Task: estimate the PBEsol result for Rh$_{3}$Te$_{8}$ in R$\bar{3}$ (relaxed using the r2SCAN functional) (remark: without dispersion, so weakly bound layers or chains may lie too far apart).
Answer: ρ₀λ product along a (constant mean free path approximation) 29.1 ×10⁻¹⁶ Ω m², c-axis ρ₀λ figure of merit in the constant-mean-free-path approximation 96.1 ×10⁻¹⁶ Ω m² and resistivity scaling figure of merit ρλ (constant-λ approximation, from orientation-averaged σ) 38.0 ×10⁻¹⁶ Ω m²

Task: estimate the HSE06 result for ordered Zr$_{0.5}$Ti$_{0.5}$Te$_{2}$ in P2/m (r²SCAN geometry, b < c < a setting) (remark: without dispersion, so weakly bound layers or chains may lie too far apart).
Answer: resistivity scaling figure of merit ρλ (constant-λ approximation, from orientation-averaged σ) 78.9 ×10⁻¹⁶ Ω m²

Task: estimate the r²SCAN result for Pu2C3-type La$_{2}$C$_{3}$ (relaxed using the r2SCAN functional).
Answer: ρλ at constant λ 45.6 ×10⁻¹⁶ Ω m²

Task: estimate the r²SCAN result for YAu in Cmcm (r2SCAN structure, axes a < c < b).
Answer: ρ₀λ product along a (constant mean free path approximation) 14.1 ×10⁻¹⁶ Ω m², ρ₀λ product along b (constant mean free path approximation) 17.6 ×10⁻¹⁶ Ω m², c-axis ρ₀λ figure of merit in the constant-mean-free-path approximation 15.9 ×10⁻¹⁶ Ω m² and resistivity scaling figure of merit ρλ (constant-λ approximation, from orientation-averaged σ) 15.7 ×10⁻¹⁶ Ω m²

Task: estimate the LAK result for Pb$_{2}$Bi$_{2}$Te$_{5}$ in P$\bar{3}$m1 (relaxed using the r2SCAN functional) (remark: without dispersion, so weakly bound layers or chains may lie too far apart; its Fermi surface is small, so slight doping could change this greatly; it has a gap, or nearly one, in some functional, so may be no metal).
Answer: ρ₀λ product along a (constant mean free path approximation) 317 ×10⁻¹⁶ Ω m², c-axis ρ₀λ figure of merit in the constant-mean-free-path approximation 919 ×10⁻¹⁶ Ω m² and resistivity scaling figure of merit ρλ (constant-λ approximation, from orientation-averaged σ) 405 ×10⁻¹⁶ Ω m²

Task: estimate the r²SCAN result for klockmannite CuSe in P6$_{3}$/mmc (relaxed using the r2SCAN functional).
Answer: ρ₀λ product along a (constant mean free path approximation) 17.7 ×10⁻¹⁶ Ω m², c-axis ρ₀λ figure of merit in the constant-mean-free-path approximation 114 ×10⁻¹⁶ Ω m² and resistivity scaling figure of merit ρλ (constant-λ approximation, from orientation-averaged σ) 24.6 ×10⁻¹⁶ Ω m²

Task: estimate the PBEsol result for La$_{3}$Sn$_{5}$ in Cmcm (crystal structure from r2SCAN, cell edges b, a, c in order of increasing length).
Answer: ρ₀λ product along a (constant mean free path approximation) 30.4 ×10⁻¹⁶ Ω m², ρ₀λ product along b (constant mean free path approximation) 30.3 ×10⁻¹⁶ Ω m², c-axis ρ₀λ figure of merit in the constant-mean-free-path approximation 21.1 ×10⁻¹⁶ Ω m² and resistivity scaling figure of merit ρλ (constant-λ approximation, from orientation-averaged σ) 26.5 ×10⁻¹⁶ Ω m²

Task: estimate the LAK result for Zr2NiAs2 in P63/mmc (r2SCAN structure).
Answer: ρ₀λ product along a (constant mean free path approximation) 46.0 ×10⁻¹⁶ Ω m², c-axis ρ₀λ figure of merit in the constant-mean-free-path approximation 44.2 ×10⁻¹⁶ Ω m² and resistivity scaling figure of merit ρλ (constant-λ approximation, from orientation-averaged σ) 45.4 ×10⁻¹⁶ Ω m²

Q: What does PBEsol give for Hf2Pd in Fd-3m (r2SCAN structure) (remark: it has a gap, or nearly one, in some functional, so may be no metal)?
A: The ρλ at constant λ is 17.1 ×10⁻¹⁶ Ω m².

Task: estimate the PBEsol result for Zr2Sb in I4/mmm (r2SCAN structure).
Answer: ρ₀λ product along a (constant mean free path approximation) 13.1 ×10⁻¹⁶ Ω m², c-axis ρ₀λ figure of merit in the constant-mean-free-path approximation 24.7 ×10⁻¹⁶ Ω m² and resistivity scaling figure of merit ρλ (constant-λ approximation, from orientation-averaged σ) 15.5 ×10⁻¹⁶ Ω m²

Q: What does r²SCAN give for Al5Mo in R-3c (r2SCAN structure)?
A: The ρ₀λ product along a (constant mean free path approximation) is 22.3 ×10⁻¹⁶ Ω m², the c-axis ρ₀λ figure of merit in the constant-mean-free-path approximation is 19.7 ×10⁻¹⁶ Ω m² and the resistivity scaling figure of merit ρλ (constant-λ approximation, from orientation-averaged σ) is 21.4 ×10⁻¹⁶ Ω m².

Task: estimate the LAK result for half-Heusler CaAuBi (relaxed using the r2SCAN functional) (remark: without dispersion, so weakly bound layers or chains may lie too far apart).
Answer: ρλ at constant λ 137 ×10⁻¹⁶ Ω m²

Q: What does LAK give for Au$_{2}$Bi in Fd$\bar{3}$m (relaxed using the r2SCAN functional)?
A: The ρλ at constant λ is 21.5 ×10⁻¹⁶ Ω m².

Task: estimate the LAK result for SrCu$_{2}$Ga in R$\bar{3}$m (relaxed using the r2SCAN functional).
Answer: ρ₀λ product along a (constant mean free path approximation) 9.07 ×10⁻¹⁶ Ω m², c-axis ρ₀λ figure of merit in the constant-mean-free-path approximation 52.8 ×10⁻¹⁶ Ω m² and resistivity scaling figure of merit ρλ (constant-λ approximation, from orientation-averaged σ) 12.5 ×10⁻¹⁶ Ω m²

Task: estimate the LAK result for B20 PtAl in P2$_{1}$3 (remark: not checked against measurements).
Answer: ρλ at constant λ 39.8 ×10⁻¹⁶ Ω m²

Task: estimate the PBEsol result for Mo$_{5}$As$_{4}$ in I4/m (relaxed using the r2SCAN functional).
Answer: ρ₀λ product along a (constant mean free path approximation) 36.4 ×10⁻¹⁶ Ω m², c-axis ρ₀λ figure of merit in the constant-mean-free-path approximation 9.38 ×10⁻¹⁶ Ω m² and resistivity scaling figure of merit ρλ (constant-λ approximation, from orientation-averaged σ) 18.6 ×10⁻¹⁶ Ω m²

Q: What does r2SCAN + spin-orbit coupling give for HfMoGe in Pnma (crystal structure from r2SCAN, cell edges b, a, c in order of increasing length)?
A: The ρ₀λ product along a (constant mean free path approximation) is 23.5 ×10⁻¹⁶ Ω m², the ρ₀λ product along b (constant mean free path approximation) is 29.3 ×10⁻¹⁶ Ω m², the c-axis ρ₀λ figure of merit in the constant-mean-free-path approximation is 23.4 ×10⁻¹⁶ Ω m² and the resistivity scaling figure of merit ρλ (constant-λ approximation, from orientation-averaged σ) is 25.1 ×10⁻¹⁶ Ω m².

Q: What does PBEsol give for hexagonal YPdAl in P$\bar{6}$2m (relaxed using the r2SCAN functional)?
A: The ρ₀λ product along a (constant mean free path approximation) is 19.6 ×10⁻¹⁶ Ω m², the c-axis ρ₀λ figure of merit in the constant-mean-free-path approximation is 8.11 ×10⁻¹⁶ Ω m² and the resistivity scaling figure of merit ρλ (constant-λ approximation, from orientation-averaged σ) is 13.3 ×10⁻¹⁶ Ω m².

Task: estimate the r2SCAN (VASP) result for CrB-type VB (remark: not checked against measurements).
Answer: ρ₀λ product along a (constant mean free path approximation) 17.9 ×10⁻¹⁶ Ω m², ρ₀λ product along b (constant mean free path approximation) 11.8 ×10⁻¹⁶ Ω m², c-axis ρ₀λ figure of merit in the constant-mean-free-path approximation 11.8 ×10⁻¹⁶ Ω m² and ρλ averaged over directions at constant λ 13.3 ×10⁻¹⁶ Ω m²

Task: estimate the r²SCAN result for Ba2Pd in Pnma (r2SCAN structure, axes b < a < c).
Answer: ρ₀λ product along a (constant mean free path approximation) 25.5 ×10⁻¹⁶ Ω m², ρ₀λ product along b (constant mean free path approximation) 29.3 ×10⁻¹⁶ Ω m², c-axis ρ₀λ figure of merit in the constant-mean-free-path approximation 60.9 ×10⁻¹⁶ Ω m² and resistivity scaling figure of merit ρλ (constant-λ approximation, from orientation-averaged σ) 33.4 ×10⁻¹⁶ Ω m²

Task: estimate the r2SCAN + spin-orbit coupling result for Cu$_{2}$GeS$_{3}$ in Imm2 (after r2SCAN structural relaxation, unit cell with a < c < b) (remark: its Fermi surface is small, so slight doping could change this greatly; it has a gap, or nearly one, in some functional, so may be no metal).
Answer: ρ₀λ product along a (constant mean free path approximation) 348 ×10⁻¹⁶ Ω m², ρ₀λ product along b (constant mean free path approximation) 1460 ×10⁻¹⁶ Ω m², c-axis ρ₀λ figure of merit in the constant-mean-free-path approximation 989 ×10⁻¹⁶ Ω m² and resistivity scaling figure of merit ρλ (constant-λ approximation, from orientation-averaged σ) 657 ×10⁻¹⁶ Ω m²

Task: estimate the r2SCAN + spin-orbit coupling result for orthorhombic BaNi$_{2}$P$_{4}$ (r2SCAN-relaxed structure, a < b < c).
Answer: ρ₀λ product along a (constant mean free path approximation) 28.7 ×10⁻¹⁶ Ω m², ρ₀λ product along b (constant mean free path approximation) 17.2 ×10⁻¹⁶ Ω m², c-axis ρ₀λ figure of merit in the constant-mean-free-path approximation 26.2 ×10⁻¹⁶ Ω m² and resistivity scaling figure of merit ρλ (constant-λ approximation, from orientation-averaged σ) 22.9 ×10⁻¹⁶ Ω m²

Task: estimate the r²SCAN result for LaFe4P12 in Im-3 (r2SCAN structure).
Answer: ρλ at constant λ 36.2 ×10⁻¹⁶ Ω m²

Q: What does r2SCAN + spin-orbit coupling give for Pd$_{3}$Pb$_{2}$Se$_{2}$ in R$\bar{3}$m (relaxed using the r2SCAN functional)?
A: The ρ₀λ product along a (constant mean free path approximation) is 42.4 ×10⁻¹⁶ Ω m², the c-axis ρ₀λ figure of merit in the constant-mean-free-path approximation is 35.1 ×10⁻¹⁶ Ω m² and the resistivity scaling figure of merit ρλ (constant-λ approximation, from orientation-averaged σ) is 39.6 ×10⁻¹⁶ Ω m².

Task: estimate the LAK result for Sc4Rh7Ge6 in Im-3m (r2SCAN structure).
Answer: ρλ at constant λ 20.9 ×10⁻¹⁶ Ω m²

Task: estimate the LAK result for BaAu in Pnma (r²SCAN geometry, b < c < a setting).
Answer: ρ₀λ product along a (constant mean free path approximation) 31.0 ×10⁻¹⁶ Ω m², ρ₀λ product along b (constant mean free path approximation) 22.1 ×10⁻¹⁶ Ω m², c-axis ρ₀λ figure of merit in the constant-mean-free-path approximation 28.7 ×10⁻¹⁶ Ω m² and resistivity scaling figure of merit ρλ (constant-λ approximation, from orientation-averaged σ) 26.7 ×10⁻¹⁶ Ω m²

Q: What does PBEsol give for Ba$_{3}$Cd$_{2}$As$_{4}$ in C2/m (r²SCAN geometry, b < c < a setting) (remark: without dispersion, so weakly bound layers or chains may lie too far apart; its Fermi surface is small, so slight doping could change this greatly; it has a gap, or nearly one, in some functional, so may be no metal)?
A: The resistivity scaling figure of merit ρλ (constant-λ approximation, from orientation-averaged σ) is 152 ×10⁻¹⁶ Ω m².

Q: What does LAK give for KGa in Pnma (r²SCAN geometry, b < c < a setting)?
A: The ρ₀λ product along a (constant mean free path approximation) is 463 ×10⁻¹⁶ Ω m², the ρ₀λ product along b (constant mean free path approximation) is 20.3 ×10⁻¹⁶ Ω m², the c-axis ρ₀λ figure of merit in the constant-mean-free-path approximation is 393 ×10⁻¹⁶ Ω m² and the resistivity scaling figure of merit ρλ (constant-λ approximation, from orientation-averaged σ) is 55.5 ×10⁻¹⁶ Ω m².

Task: estimate the PBEsol result for SrMg$_{2}$Pd in Cmcm (after r2SCAN structural relaxation, unit cell with a < c < b).
Answer: ρ₀λ product along a (constant mean free path approximation) 16.0 ×10⁻¹⁶ Ω m², ρ₀λ product along b (constant mean free path approximation) 26.9 ×10⁻¹⁶ Ω m², c-axis ρ₀λ figure of merit in the constant-mean-free-path approximation 12.1 ×10⁻¹⁶ Ω m² and resistivity scaling figure of merit ρλ (constant-λ approximation, from orientation-averaged σ) 16.5 ×10⁻¹⁶ Ω m²

Task: estimate the r2SCAN + spin-orbit coupling result for L12 TiPt3 in Pm-3m (r2SCAN structure).
Answer: ρλ at constant λ 41.1 ×10⁻¹⁶ Ω m²

Task: estimate the HSE06 result for Zr$_{5}$Ni$_{4}$Al in P4/m (relaxed using the r2SCAN functional).
Answer: ρ₀λ product along a (constant mean free path approximation) 29.3 ×10⁻¹⁶ Ω m², c-axis ρ₀λ figure of merit in the constant-mean-free-path approximation 16.7 ×10⁻¹⁶ Ω m² and resistivity scaling figure of merit ρλ (constant-λ approximation, from orientation-averaged σ) 23.4 ×10⁻¹⁶ Ω m²

Q: What does LAK give for monoclinic WP$_{2}$ (r²SCAN geometry, b < c < a setting)?
A: The resistivity scaling figure of merit ρλ (constant-λ approximation, from orientation-averaged σ) is 27.6 ×10⁻¹⁶ Ω m².